DFT results

NbO₁₀Ta₃ (space group Cm, monoclinic) by r2SCAN (remark: doubtful) => hole mass (harmonic mean over directions) 2.124 m_e
SrMnSeO6 (space group P312) by r2SCAN => hole mass (harmonic mean over directions) 2.556 m_e, shear modulus (Hill average) 59.02 GPa, Young's modulus (Hill average) 152.1 GPa, elastic constant C11 264.3 GPa, elastic constant C12 108.8 GPa, elastic constant C13 61.34 GPa
BiMn₂Na₃O₆ (space group C2, monoclinic), (001) in-plane biaxial strain of +2.25% by PBEsol (remark: doubtful) => hole mass (harmonic mean over directions) 1.752 m_e
CaK₂Se₂ (space group P3̄m1, trigonal) by PBEsol+D3(BJ) => hole mass (harmonic mean over directions) 2.308 m_e
C14H24Si2 (space group C2/m), at 1 GPa by rVV10 (remark: doubtful) => hole mass (harmonic mean over directions) 2.401 m_e
GeMg₂S₄ (space group P3̄m1, trigonal) by GLLB-SC => hole mass (harmonic mean over directions) 2.770 m_e
Cl₂P (space group P1̄, triclinic) by GLLB-SC => hole mass (harmonic mean over directions) 1.461 m_e
Ag2ZnSiS4 (space group Pc), at 6 GPa by PBEsol+D3 => hole mass (harmonic mean over directions) 0.799 m_e
O₄S₃TeZr₄ (space group I4mm, tetragonal) by LMBJ => hole mass (harmonic mean over directions) 0.637 m_e
CdHgZn3Te5 (space group R3m) by PBEsol => hole mass (harmonic mean over directions) 0.109 m_e
CO2-III (space group Cmce), at 4 GPa by r2SCAN+D3(BJ) (remark: doubtful: two programs disagree under rVV10) => hole mass (harmonic mean over directions) 2.179 m_e
C2Br3N (space group P21/c), at 1.5 GPa by LDA (remark: doubtful) => hole mass (harmonic mean over directions) 2.649 m_e
Ga₂O₅Si (space group Pnma, orthorhombic), at a pressure of 9 GPa by PBEsol => hole mass (harmonic mean over directions) 3.237 m_e
BaNb₄O₁₂Sr (space group P2/m, monoclinic) by r2SCAN (remark: doubtful) => hole mass (harmonic mean over directions) 1.787 m_e
C6H8N2O2 (space group P21/c), at 8 GPa by r2SCAN+D3(BJ) => hole mass (harmonic mean over directions) 1.733 m_e
INiO₆Rb (space group P312, trigonal), at a pressure of 1.5 GPa by r2SCAN (remark: doubtful) => hole mass (harmonic mean over directions) 4.016 m_e
Au2TeBr6 (space group R-3) by TM (remark: doubtful) => hole mass (harmonic mean over directions) 1.380 m_e
BiNaO₆Ti₂ (space group R3, rhombohedral), (0001) in-plane biaxial strain of -2.4% by r2SCAN => hole mass (harmonic mean over directions) 2.221 m_e, energy relative to the unstrained cell 15.26 meV/atom, mean in-plane stress, positive in tension -8.634 GPa
CdGeO₆Te (space group P3̄1c, trigonal) by PBEsol (remark: doubtful) => hole mass (harmonic mean over directions) 4.834 m_e
Ag₂PbS₂ (space group I4₁/amd, tetragonal) by PBEsol => hole mass (harmonic mean over directions) 0.257 m_e
MgO₈Zn₇ (space group Cm, monoclinic), (100) in-plane biaxial strain of +1.6% by vdW-DF-C09 => hole mass (harmonic mean over directions) 0.566 m_e
AuH₆LiRb₂ (space group I4/mmm, tetragonal), ε_[100] = -0.5%, uniaxial by TASK (remark: doubtful) => hole mass (harmonic mean over directions) 1.111 m_e
Cd₄MgSSe₄ (space group R3m, rhombohedral) by r2SCAN => hole mass (harmonic mean over directions) 0.346 m_e
BeSe (space group P63/mmc), at 8 GPa by PBEsol => hole mass (harmonic mean over directions) 0.393 m_e